With PBEsol, we obtain for the (1 0 0) surface of Fe4Pt2Pd3 [C2/m, monoclinic] (4.0 Å slab) a density of states within about 0.2 eV of the Fermi level of 1.073 states/eV per atom, a spin polarisation near the Fermi level of -63.19 % and a largest spin moment on one atom of 3.248 μB.